Relaxed structures from a DFT study of the reaction O-AlMe(OiPr)* + O → O-Al(OiPr)(CH2)* + OH (hydrogen abstraction by a radical; following O-H* + AlMe2(OiPr) → O-AlMe(OiPr)* + CH4; the grafted Al is bonded to one O and one OH of the surface) on hydroxylated α-Al2O3(0001), with 15.3 bridging OH per nm²

They can include metastable forms, forms that only their symmetry keeps from distorting, and reference structures, such as a clean host or a free molecule. Many lattices were held, and may come from another functional. Learned potentials proposed many of the starting structures, and made any amorphous part.

A slab (50 Al, 4 C, 30 H and 85 O atoms), relaxed in r2SCAN+rVV10 with the first 35 atoms held:
169
Lattice="12.5758 0 0 -6.2879 10.891 0 0 0 25" pbc="T T F"
Al 0.001 0 6
Al 8.085 1.556 6
Al 3.594 3.112 6
Al -0.897 4.668 6
Al 7.187 6.224 6
Al 2.696 7.78 6
Al -1.796 9.335 6
O 11.002 0.59 6.137
O 1.299 1.069 6.137
O 3.871 1.453 6.137
O 6.511 2.146 6.137
O 9.383 2.625 6.137
O -0.621 3.009 6.137
O 2.019 3.702 6.137
O 4.892 4.181 6.137
O 7.464 4.565 6.137
O -2.472 5.258 6.137
O 0.401 5.737 6.137
O 2.972 6.121 6.137
O 5.612 6.814 6.137
O -4.091 7.293 6.137
O -1.519 7.677 6.137
O 1.121 8.369 6.137
O 3.994 8.848 6.137
O 6.565 9.233 6.137
O -3.37 9.925 6.137
O -0.498 10.404 6.137
O 2.074 10.789 6.137
Al 5.391 1.038 7.002
Al 0.899 2.594 7.002
Al 8.984 4.149 7.002
Al 4.492 5.705 7.002
Al 0.001 7.261 7.002
Al -4.491 8.817 7.002
Al 3.594 10.373 7.002
Al 2.695 0.519 7.281
Al 10.78 2.073 7.278
Al 6.29 3.63 7.279
Al 1.798 5.188 7.278
Al -2.695 6.743 7.275
Al 5.39 8.299 7.28
Al 0.9 9.854 7.278
O 4.276 0.069 8.281
O 6.787 0.557 8.275
O 9.599 0.93 8.276
O -0.212 1.622 8.275
O 2.297 2.121 8.286
O 5.109 2.49 8.283
O 7.868 3.176 8.279
O 10.376 3.67 8.269
O 0.621 4.045 8.281
O 3.382 4.73 8.281
O 5.889 5.222 8.28
O 8.698 5.598 8.275
O -1.119 6.291 8.269
O 1.399 6.783 8.275
O 4.209 7.152 8.277
O 6.972 7.846 8.277
O -3.094 8.34 8.275
O -0.285 8.712 8.277
O 2.477 9.4 8.277
O 4.992 9.893 8.274
O -4.772 10.269 8.277
Al 0.002 0.001 9.149
Al 8.089 1.549 9.15
Al -0.908 4.665 9.138
Al 7.19 6.223 9.147
Al 3.601 3.111 9.154
Al 2.698 7.78 9.159
Al -1.8 9.336 9.152
Al 5.391 1.032 9.609
Al 0.899 2.598 9.613
Al 8.978 4.145 9.606
Al 4.495 5.705 9.605
Al -0.012 7.275 9.594
Al -4.491 8.818 9.607
Al 3.593 10.365 9.609
O -0.638 3.228 10.431
O 0.183 5.641 10.429
O 8.362 0.113 10.459
O 11.19 0.474 10.458
O 1.119 0.97 10.466
O 3.867 1.679 10.462
O 6.701 2.025 10.46
O 9.195 2.512 10.459
O 2.229 3.616 10.489
O 4.704 4.082 10.495
O 7.462 4.786 10.462
O -2.295 5.141 10.459
O 2.972 6.321 10.456
O 5.805 6.699 10.455
O 8.302 7.185 10.459
O -1.525 7.901 10.455
O 1.306 8.237 10.469
O 3.801 8.733 10.454
O 6.567 9.461 10.455
O -3.183 9.812 10.465
O -0.679 10.293 10.464
Al 1.724 5.224 11.312
Al 2.701 0.512 11.394
Al 10.781 2.067 11.379
Al 6.309 3.615 11.376
Al -2.688 6.734 11.384
Al 5.392 8.304 11.371
Al 0.912 9.836 11.385
Al 12.558 0.024 11.719
Al 8.068 1.562 11.72
Al 3.585 3.111 11.731
Al -0.922 4.668 11.708
Al 7.168 6.25 11.711
Al -1.809 9.347 11.719
Al 2.663 7.752 11.75
O 5.142 2.626 12.543
O 0.643 4.185 12.471
O 4.257 7.334 12.528
O 6.949 0.426 12.609
H 4.827 0.592 12.645
O 9.61 1.093 12.558
O -0.422 1.547 12.613
O 2.451 2.008 12.607
H 0.321 2.178 12.624
O 7.666 3.093 12.619
O -2.047 3.548 12.595
H 8.429 3.699 12.645
O 6.034 5.109 12.605
O 8.702 5.765 12.565
O -1.312 6.194 12.612
O 6.771 7.77 12.613
O -2.934 8.213 12.605
H 7.528 8.381 12.64
O -0.265 8.855 12.557
O 2.272 9.295 12.624
O 5.142 9.785 12.596
H 3.042 9.892 12.646
O -4.764 10.437 12.561
O -2.215 10.868 12.622
H 4.266 5.084 12.687
O 1.686 6.544 12.664
H -0.552 6.801 12.651
O 3.39 4.631 12.829
H 7.353 0.133 13.431
H -1.673 3.287 13.442
H 0.766 4.263 13.449
H 6.423 4.823 13.437
H 4.429 7.566 13.443
H -2.542 7.934 13.437
H 5.513 9.493 13.433
H 9.793 1.333 13.467
H 2.768 1.765 13.481
H 5.338 2.798 13.464
H 8.862 6.033 13.471
H -0.083 9.091 13.468
H -4.595 10.67 13.475
Al 2.494 5.739 14.014
O 1.448 4.612 14.867
H -1.169 4.997 14.965
H 3.41 7.85 15.222
H 4.626 6.57 15.269
C 3.546 6.765 15.328
H -0.779 3.358 15.559
C -0.747 4.429 15.801
C 0.698 4.841 16.044
H 0.713 5.917 16.297
H 3.253 6.521 16.355
H -1.366 4.595 16.687
H 1.306 2.998 16.968
C 1.318 4.068 17.197
H 2.356 4.373 17.348
H 0.768 4.232 18.128

A slab (50 Al, 4 C, 30 H and 85 O atoms), relaxed in r2SCAN+rVV10 with the first 35 atoms held:
169
Lattice="12.5758 0 0 -6.2879 10.891 0 0 0 25" pbc="T T F"
Al 0.001 0 6
Al 8.085 1.556 6
Al 3.594 3.112 6
Al -0.897 4.668 6
Al 7.187 6.224 6
Al 2.696 7.78 6
Al -1.796 9.335 6
O 11.002 0.59 6.137
O 1.299 1.069 6.137
O 3.871 1.453 6.137
O 6.511 2.146 6.137
O 9.383 2.625 6.137
O -0.621 3.009 6.137
O 2.019 3.702 6.137
O 4.892 4.181 6.137
O 7.464 4.565 6.137
O -2.472 5.258 6.137
O 0.401 5.737 6.137
O 2.972 6.121 6.137
O 5.612 6.814 6.137
O -4.091 7.293 6.137
O -1.519 7.677 6.137
O 1.121 8.369 6.137
O 3.994 8.848 6.137
O 6.565 9.233 6.137
O -3.37 9.925 6.137
O -0.498 10.404 6.137
O 2.074 10.789 6.137
Al 5.391 1.038 7.002
Al 0.899 2.594 7.002
Al 8.984 4.149 7.002
Al 4.492 5.705 7.002
Al 0.001 7.261 7.002
Al -4.491 8.817 7.002
Al 3.594 10.373 7.002
Al 2.695 0.519 7.281
Al 10.78 2.073 7.278
Al 6.29 3.63 7.278
Al 1.798 5.188 7.278
Al -2.695 6.743 7.276
Al 5.39 8.299 7.279
Al 0.9 9.854 7.277
O 4.276 0.069 8.281
O 6.787 0.557 8.275
O 9.599 0.93 8.276
O -0.212 1.622 8.275
O 2.298 2.122 8.287
O 5.109 2.49 8.284
O 7.868 3.176 8.279
O 10.376 3.669 8.269
O 0.621 4.045 8.282
O 3.381 4.73 8.283
O 5.888 5.222 8.28
O 8.697 5.598 8.275
O -1.119 6.291 8.269
O 1.399 6.784 8.274
O 4.208 7.152 8.277
O 6.972 7.846 8.277
O -3.094 8.34 8.274
O -0.284 8.712 8.277
O 2.478 9.4 8.277
O 4.992 9.893 8.273
O -4.772 10.27 8.277
Al 0.002 0.001 9.148
Al 8.089 1.549 9.149
Al -0.908 4.666 9.139
Al 7.189 6.223 9.148
Al 3.601 3.111 9.155
Al 2.697 7.78 9.158
Al -1.799 9.335 9.151
Al 5.392 1.032 9.608
Al 0.899 2.599 9.613
Al 8.977 4.145 9.606
Al 4.494 5.706 9.606
Al -0.011 7.274 9.595
Al -4.491 8.817 9.607
Al 3.593 10.366 9.608
O -0.636 3.229 10.434
O 0.186 5.642 10.43
O 8.362 0.114 10.458
O 11.191 0.475 10.456
O 1.12 0.971 10.466
O 3.868 1.679 10.462
O 6.701 2.027 10.46
O 9.194 2.514 10.46
O 2.224 3.613 10.499
O 4.7 4.082 10.496
O 7.46 4.786 10.461
O -2.294 5.139 10.456
O 2.972 6.321 10.458
O 5.805 6.7 10.455
O 8.302 7.184 10.458
O -1.526 7.901 10.452
O 1.308 8.239 10.467
O 3.802 8.735 10.453
O 6.569 9.462 10.454
O -3.183 9.812 10.464
O -0.68 10.293 10.464
Al 1.725 5.227 11.322
Al 2.701 0.51 11.387
Al 10.78 2.067 11.378
Al 6.307 3.617 11.376
Al -2.688 6.734 11.382
Al 5.393 8.306 11.371
Al 0.911 9.837 11.385
Al 12.56 0.025 11.717
Al 8.068 1.563 11.72
Al 3.582 3.112 11.734
Al -0.924 4.67 11.708
Al 7.168 6.25 11.713
Al 2.666 7.758 11.747
Al -1.809 9.343 11.72
O 5.141 2.63 12.545
O 0.639 4.191 12.485
O 4.257 7.34 12.526
O 6.945 0.429 12.606
H 4.841 0.582 12.636
O 9.609 1.093 12.557
O -0.421 1.549 12.607
O 2.468 1.998 12.629
H 0.316 2.188 12.617
O 7.665 3.094 12.62
O -2.045 3.546 12.6
H 8.426 3.702 12.644
O 6.031 5.109 12.605
O 8.703 5.761 12.558
O -1.319 6.193 12.606
O 6.771 7.77 12.613
O -2.936 8.213 12.604
H 7.53 8.379 12.643
O -0.263 8.854 12.552
O 2.272 9.299 12.623
O 5.144 9.788 12.595
H 3.04 9.899 12.646
O -4.762 10.44 12.562
O -2.211 10.868 12.621
H 4.247 5.081 12.702
O 1.689 6.556 12.669
H -0.558 6.798 12.664
O 3.371 4.627 12.835
H 7.341 0.135 13.432
H 2.874 1.689 13.445
H -1.654 3.28 13.437
H 6.42 4.828 13.439
H 4.437 7.557 13.442
H -2.548 7.929 13.436
H 5.514 9.496 13.433
H 9.793 1.333 13.466
H 5.347 2.803 13.464
H 0.712 4.342 13.46
H 8.888 6.005 13.466
H -0.071 9.058 13.468
H -4.603 10.684 13.475
Al 2.483 5.761 14.025
H 0.945 2.242 14.935
O 1.252 4.859 14.888
H 4.766 6.494 15.102
C 3.698 6.614 15.323
H 3.507 7.694 15.404
H -0.461 2.989 15.705
C 0.604 2.762 15.835
C 1.378 4.054 16.044
H 2.442 3.8 16.209
H 3.548 6.21 16.33
H 0.706 2.093 16.694
H -0.179 5.08 17.111
C 0.873 4.817 17.258
H 1.438 5.742 17.395
H 0.96 4.217 18.168

A slab (50 Al, 4 C, 30 H and 85 O atoms), relaxed in r2SCAN+rVV10 with the first 35 atoms held:
169
Lattice="12.5758 0 0 -6.2879 10.891 0 0 0 25" pbc="T T F"
Al 0.001 0 6
Al 8.085 1.556 6
Al 3.594 3.112 6
Al -0.897 4.668 6
Al 7.187 6.224 6
Al 2.696 7.78 6
Al -1.796 9.335 6
O 11.002 0.59 6.137
O 1.299 1.069 6.137
O 3.871 1.453 6.137
O 6.511 2.146 6.137
O 9.383 2.625 6.137
O -0.621 3.009 6.137
O 2.019 3.702 6.137
O 4.892 4.181 6.137
O 7.464 4.565 6.137
O -2.472 5.258 6.137
O 0.401 5.737 6.137
O 2.972 6.121 6.137
O 5.612 6.814 6.137
O -4.091 7.293 6.137
O -1.519 7.677 6.137
O 1.121 8.369 6.137
O 3.994 8.848 6.137
O 6.565 9.233 6.137
O -3.37 9.925 6.137
O -0.498 10.404 6.137
O 2.074 10.789 6.137
Al 5.391 1.038 7.002
Al 0.899 2.594 7.002
Al 8.984 4.149 7.002
Al 4.492 5.705 7.002
Al 0.001 7.261 7.002
Al -4.49 8.817 7.002
Al 3.594 10.373 7.002
Al 2.696 0.52 7.278
Al 10.781 2.076 7.28
Al 6.288 3.63 7.277
Al 1.797 5.186 7.279
Al -2.692 6.742 7.281
Al 5.39 8.3 7.277
Al 0.898 9.854 7.276
O 4.278 0.061 8.275
O 6.789 0.555 8.27
O 9.6 0.933 8.277
O -0.216 1.625 8.277
O 2.295 2.117 8.273
O 5.108 2.487 8.271
O 7.867 3.182 8.285
O 10.379 3.673 8.278
O 0.615 4.045 8.278
O 3.377 4.736 8.276
O 5.891 5.232 8.276
O 8.695 5.597 8.286
O -1.114 6.288 8.281
O 1.398 6.781 8.274
O 4.211 7.157 8.279
O 6.968 7.847 8.283
O -3.094 8.336 8.278
O -0.282 8.708 8.274
O 2.482 9.403 8.277
O 4.993 9.896 8.276
O -4.772 10.268 8.275
Al 0.005 0.006 9.146
Al 8.086 1.549 9.147
Al 2.693 7.779 9.139
Al 3.595 3.108 9.151
Al -0.895 4.666 9.156
Al 7.183 6.226 9.151
Al -1.79 9.328 9.15
Al 5.38 1.026 9.599
Al 0.901 2.603 9.611
Al 8.978 4.153 9.612
Al 4.479 5.708 9.604
Al 0.001 7.254 9.612
Al -4.486 8.821 9.604
Al 3.593 10.377 9.607
O 3.866 1.678 10.439
O 6.702 2.015 10.439
O 4.713 4.086 10.44
O 8.366 0.121 10.462
O 11.188 0.481 10.466
O 1.112 0.968 10.459
O 9.193 2.522 10.464
O -0.623 3.235 10.461
O 2.21 3.596 10.465
O 7.436 4.792 10.491
O -2.292 5.147 10.468
O 0.22 5.628 10.473
O 2.967 6.355 10.456
O 5.789 6.696 10.486
O 8.295 7.184 10.461
O -1.519 7.9 10.46
O 1.308 8.265 10.452
O 3.815 8.745 10.462
O 6.569 9.464 10.451
O -3.182 9.814 10.461
O -0.681 10.295 10.458
Al 6.267 3.574 11.324
Al 2.702 0.527 11.376
Al 10.782 2.08 11.387
Al 1.824 5.179 11.429
Al -2.689 6.744 11.387
Al 5.407 8.313 11.356
Al 0.905 9.853 11.389
Al 12.557 0.029 11.716
Al 8.065 1.583 11.721
Al 3.567 3.155 11.729
Al -0.912 4.693 11.725
Al 7.172 6.261 11.723
Al 2.67 7.789 11.688
Al -1.814 9.362 11.718
O 5.128 2.682 12.511
O 6.943 0.447 12.594
H 4.822 0.623 12.634
O 9.602 1.11 12.566
O -0.427 1.543 12.624
O 2.459 1.988 12.6
O 7.643 3.14 12.587
O -2.051 3.562 12.598
H 8.417 3.733 12.591
O 0.618 4.209 12.574
O 3.196 4.682 12.61
O 8.696 5.771 12.569
O -1.327 6.214 12.625
O 1.535 6.687 12.589
H -0.572 6.83 12.645
O 4.231 7.306 12.588
O 6.77 7.789 12.605
O -2.943 8.227 12.598
H 7.523 8.407 12.632
O -0.274 8.888 12.565
O 2.29 9.305 12.615
O 5.145 9.768 12.604
H 3.026 9.942 12.639
O -4.768 10.437 12.559
O -2.212 10.886 12.613
H 0.325 2.161 12.654
O 6.027 5.203 12.779
H 2.891 1.696 13.409
H -1.68 3.289 13.442
H 6.544 4.681 13.419
H 4.264 7.836 13.393
H -2.564 7.949 13.436
H 5.576 9.493 13.421
H 7.284 0.203 13.459
H 9.787 1.34 13.477
H 5.188 2.996 13.454
H 0.824 4.397 13.49
H 8.864 6.015 13.48
H 1.829 6.496 13.485
H -0.114 9.147 13.473
H -4.601 10.714 13.462
Al 4.366 5.417 13.697
O 4.936 3.998 14.696
H 2.489 2.851 15.051
H 3.073 7.331 15.107
H 4.608 1.392 15.222
C 3.953 6.677 15.206
H 4.809 7.364 15.322
H 2.483 4.448 15.807
C 2.881 3.433 15.891
C 4.409 3.444 15.879
C 4.958 2.033 16.041
H 6.051 2.049 16.008
H 3.861 6.18 16.176
H 4.748 4.047 16.74
H 2.503 2.997 16.821
H 4.64 1.586 16.988

A slab (50 Al, 4 C, 30 H and 85 O atoms), relaxed in r2SCAN+rVV10 with the first 35 atoms held:
169
Lattice="12.5758 0 0 -6.2879 10.891 0 0 0 25" pbc="T T F"
Al 0.001 0 6
Al 8.085 1.556 6
Al 3.594 3.112 6
Al -0.897 4.668 6
Al 7.187 6.224 6
Al 2.696 7.78 6
Al -1.796 9.335 6
O 11.002 0.59 6.137
O 1.299 1.069 6.137
O 3.871 1.453 6.137
O 6.511 2.146 6.137
O 9.383 2.625 6.137
O -0.621 3.009 6.137
O 2.019 3.702 6.137
O 4.892 4.181 6.137
O 7.464 4.565 6.137
O -2.472 5.258 6.137
O 0.401 5.737 6.137
O 2.972 6.121 6.137
O 5.612 6.814 6.137
O -4.091 7.293 6.137
O -1.519 7.677 6.137
O 1.121 8.369 6.137
O 3.994 8.848 6.137
O 6.565 9.233 6.137
O -3.37 9.925 6.137
O -0.498 10.404 6.137
O 2.074 10.789 6.137
Al 5.391 1.038 7.002
Al 0.899 2.594 7.002
Al 8.984 4.149 7.002
Al 4.492 5.705 7.002
Al 0.001 7.261 7.002
Al -4.49 8.817 7.002
Al 3.594 10.373 7.002
Al 2.695 0.517 7.279
Al 10.779 2.072 7.28
Al 6.292 3.631 7.277
Al 1.798 5.191 7.276
Al -2.694 6.744 7.277
Al 5.39 8.298 7.279
Al 0.9 9.854 7.278
O 4.273 0.072 8.283
O 6.786 0.56 8.277
O 9.601 0.932 8.277
O -0.213 1.621 8.282
O 2.295 2.116 8.285
O 5.107 2.489 8.284
O 7.872 3.175 8.281
O 10.384 3.667 8.278
O 0.617 4.042 8.283
O 3.38 4.728 8.274
O 5.892 5.22 8.277
O 8.703 5.595 8.277
O -1.12 6.293 8.27
O 1.397 6.787 8.271
O 4.213 7.153 8.27
O 6.975 7.843 8.276
O -3.094 8.34 8.273
O -0.288 8.716 8.275
O 2.478 9.403 8.275
O 4.991 9.894 8.274
O -4.775 10.268 8.28
Al 3.598 3.114 9.141
Al -0.906 4.671 9.145
Al 7.194 6.22 9.15
Al 8.091 1.55 9.153
Al 2.701 7.785 9.16
Al -1.802 9.337 9.152
Al 6.285 10.884 9.154
Al 5.392 1.036 9.609
Al 0.894 2.587 9.602
Al 8.985 4.143 9.613
Al 4.505 5.712 9.598
Al -0.01 7.284 9.594
Al -4.498 8.809 9.609
Al 3.59 10.362 9.615
O 0.19 5.64 10.422
O 2.974 6.329 10.414
O 5.816 6.693 10.448
O 8.359 0.124 10.457
O 11.188 0.472 10.468
O 1.106 0.963 10.475
O 3.857 1.682 10.469
O 6.695 2.035 10.466
O 9.204 2.517 10.472
O -0.606 3.221 10.476
O 2.213 3.61 10.479
O 4.699 4.081 10.483
O 7.467 4.781 10.463
O -2.278 5.13 10.467
O 8.313 7.179 10.459
O -1.524 7.905 10.455
O 1.303 8.251 10.459
O 3.798 8.732 10.452
O 6.557 9.445 10.459
O -3.188 9.81 10.461
O -0.689 10.301 10.466
Al 1.764 5.265 11.261
Al 2.684 0.504 11.37
Al 10.79 2.064 11.402
Al 6.303 3.624 11.389
Al -2.675 6.731 11.385
Al 5.373 8.269 11.406
Al 0.907 9.846 11.386
Al 8.068 1.571 11.724
Al 3.589 3.122 11.702
Al -0.884 4.673 11.724
Al 7.177 6.241 11.713
Al -1.816 9.359 11.723
Al 6.245 10.852 11.724
Al 2.659 7.771 11.765
O 4.232 7.324 12.498
O -4.761 10.444 12.546
O 4.044 0.006 12.615
O 6.935 0.444 12.603
H 4.808 0.611 12.645
O 9.607 1.107 12.567
O 2.384 2.057 12.61
O 5.109 2.643 12.566
O 7.659 3.097 12.625
H 1.07 3.399 12.607
O -1.979 3.543 12.625
O 0.73 4.304 12.56
O 6.029 5.111 12.595
O 8.72 5.754 12.56
O -1.287 6.2 12.603
O 1.626 6.581 12.611
H -0.526 6.809 12.642
O 6.781 7.754 12.616
O -2.929 8.215 12.612
H 7.54 8.362 12.629
O -0.277 8.88 12.56
O 2.257 9.318 12.617
O 5.115 9.749 12.593
O -0.447 1.459 12.668
H 8.405 3.723 12.655
O 3.256 4.624 12.747
H 4.082 5.164 12.71
H 3.036 9.899 12.653
H 0.402 1.899 12.781
H 7.323 0.15 13.432
H 6.391 4.857 13.449
H -2.524 7.928 13.436
H 9.78 1.33 13.482
H 2.737 1.769 13.458
H 5.285 2.871 13.48
H -1.61 3.297 13.479
H 8.884 6.014 13.468
H 4.244 7.18 13.468
H -0.078 9.09 13.473
H 5.379 9.425 13.457
H -4.549 10.518 13.475
Al 2.13 5.567 13.972
O 3.444 6.447 14.784
H -0.021 4.995 15.212
H 1.062 3.622 15.296
H 5.299 4.585 15.359
C 1.031 4.719 15.363
H 5.922 7.073 15.402
H 3.73 4.067 16.017
C 4.05 6.214 16.031
C 4.554 4.777 16.141
H 4.801 8.231 16.141
C 5.187 7.21 16.205
H 1.299 4.985 16.392
H 3.313 6.376 16.837
H 5.023 4.59 17.112
H 5.69 7.088 17.169

A slab (50 Al, 4 C, 30 H and 85 O atoms), relaxed in r2SCAN+rVV10 with the first 35 atoms held:
169
Lattice="12.5758 0 0 -6.2879 10.891 0 0 0 25" pbc="T T F"
Al 0.001 0 6
Al 8.085 1.556 6
Al 3.594 3.112 6
Al -0.897 4.668 6
Al 7.187 6.224 6
Al 2.696 7.78 6
Al -1.796 9.335 6
O 11.002 0.59 6.137
O 1.299 1.069 6.137
O 3.871 1.453 6.137
O 6.511 2.146 6.137
O 9.383 2.625 6.137
O -0.621 3.009 6.137
O 2.019 3.702 6.137
O 4.892 4.181 6.137
O 7.464 4.565 6.137
O -2.472 5.258 6.137
O 0.401 5.737 6.137
O 2.972 6.121 6.137
O 5.612 6.814 6.137
O -4.091 7.293 6.137
O -1.519 7.677 6.137
O 1.121 8.369 6.137
O 3.994 8.848 6.137
O 6.565 9.233 6.137
O -3.37 9.925 6.137
O -0.498 10.404 6.137
O 2.074 10.788 6.137
Al 5.39 1.038 7.002
Al 0.899 2.594 7.002
Al 8.984 4.149 7.002
Al 4.492 5.705 7.002
Al 0.001 7.261 7.002
Al -4.49 8.817 7.002
Al 3.594 10.373 7.002
Al 2.695 0.517 7.277
Al 10.78 2.076 7.278
Al 6.291 3.631 7.279
Al 1.795 5.187 7.276
Al -2.694 6.743 7.278
Al 5.392 8.298 7.281
Al 0.899 9.856 7.278
O 4.278 0.068 8.28
O 6.79 0.562 8.278
O 9.601 0.933 8.278
O -0.214 1.617 8.278
O 2.298 2.11 8.27
O 5.11 2.489 8.277
O 7.87 3.18 8.28
O 10.381 3.669 8.274
O 0.614 4.041 8.272
O 3.376 4.735 8.282
O 5.887 5.227 8.278
O 8.7 5.6 8.277
O -1.117 6.294 8.271
O 1.4 6.789 8.274
O 4.205 7.154 8.282
O 6.971 7.844 8.28
O -3.094 8.339 8.275
O -0.282 8.715 8.28
O 2.478 9.404 8.284
O 4.991 9.892 8.278
O -4.772 10.264 8.276
Al 3.598 3.102 9.141
Al -0.904 4.669 9.148
Al 8.09 1.559 9.152
Al 7.19 6.222 9.152
Al 2.692 7.785 9.151
Al -1.799 9.337 9.151
Al -6.283 10.882 9.152
Al 5.394 1.038 9.611
Al 0.888 2.575 9.595
Al 8.985 4.155 9.614
Al 4.49 5.709 9.605
Al -0.013 7.275 9.6
Al -4.487 8.814 9.611
Al 3.597 10.378 9.61
O 2.206 3.569 10.434
O 0.214 5.64 10.416
O 8.367 0.13 10.46
O 11.193 0.479 10.467
O 1.121 0.956 10.459
O 3.875 1.679 10.463
O 6.696 2.039 10.47
O 9.202 2.524 10.467
O -0.612 3.23 10.457
O 4.696 4.081 10.467
O 7.459 4.791 10.462
O -2.278 5.141 10.46
O 2.951 6.348 10.469
O 5.794 6.704 10.462
O 8.301 7.184 10.468
O -1.525 7.907 10.456
O 1.303 8.254 10.484
O 3.809 8.739 10.463
O 6.569 9.455 10.46
O -3.179 9.814 10.463
O -0.675 10.299 10.466
Al 1.761 5.144 11.264
Al 2.708 0.515 11.388
Al 10.791 2.078 11.396
Al 6.286 3.634 11.393
Al -2.688 6.726 11.402
Al 5.401 8.301 11.387
Al 0.913 9.87 11.383
Al -0.011 0.023 11.72
Al 8.072 1.591 11.721
Al 3.566 3.143 11.712
Al -0.873 4.668 11.731
Al 7.16 6.245 11.719
Al 2.698 7.805 11.728
Al -1.803 9.338 11.715
O -1.313 6.214 12.528
O 6.945 0.453 12.606
H 4.832 0.595 12.649
O 9.609 1.106 12.571
O -0.405 1.544 12.622
O 2.447 2.014 12.597
O 5.093 2.685 12.578
O 7.657 3.105 12.627
O -2.01 3.544 12.616
O 0.668 4.353 12.601
O 3.119 4.721 12.564
O 6.023 5.119 12.599
H 3.874 5.339 12.609
O 8.683 5.764 12.581
O 4.222 7.312 12.558
O 6.764 7.768 12.623
O -2.944 8.226 12.607
H 7.521 8.38 12.646
O -0.247 8.878 12.583
O 2.287 9.335 12.612
O 5.145 9.78 12.598
H 3.041 9.951 12.643
O -4.758 10.439 12.564
O -2.207 10.866 12.622
H 0.345 2.164 12.663
H 8.4 3.735 12.66
O 1.552 6.736 12.738
H 0.68 7.199 12.704
H 7.347 0.179 13.436
H 2.813 1.752 13.446
H -1.597 3.29 13.447
H 6.394 4.85 13.443
H 5.517 9.499 13.439
H 9.774 1.391 13.471
H 5.259 2.934 13.489
H 8.821 6.036 13.49
H -1.119 6.222 13.495
H 4.369 7.522 13.482
H -2.582 7.995 13.466
H -0.131 9.221 13.472
H -4.593 10.687 13.474
Al 1.35 5.281 13.945
O -0.131 5.872 14.771
H 2.942 3.771 15.257
H 3.548 5.409 15.276
C 2.627 4.817 15.37
H 0.016 8.441 15.586
H -2.218 7.264 15.695
H 1.502 7.577 16.02
C -0.292 6.365 16.078
H -2.294 5.563 16.205
C 0.441 7.688 16.259
H 2.269 4.937 16.397
C -1.779 6.514 16.367
H 0.124 5.64 16.797
H 0.352 8.06 17.284
H -1.962 6.84 17.394
